First-principles data

Calculations on N on O's site in ZrSiO4 (I41/amd) (net spin 1 μB at charge 0 and 0 μB at charge -1) with HISS (remark: such values missed their lab check) yield a vertical emission energy if radiative (electron capture at charge 0) of 2.84 eV, a vertical photoionization energy (electron release from charge -1) of 5.55 eV, a vertical emission energy if radiative (hole capture at charge -1) of 1.87 eV and a vertical photoionization energy (hole release from charge 0) of 4.58 eV. Calculations on a C<sub>O</sub>-La<sub>Hf</sub> pair in monoclinic hafnium oxide (on O bonded to 3 Hf at 2.08 Å on average, magnetization 1 μB per cell at charge +2 and 2 μB per cell at charge +1, not the lowest-energy form at charge +1) with HISS (remark: it has rearranged away from the named sites; one charge is never the lowest (negative U); the host also self-traps holes; such values missed their lab check) yield a vertical emission energy if radiative (hole capture at charge +1) of 3.51 eV and a vertical photoionization energy (hole release from charge +2) of 5.78 eV.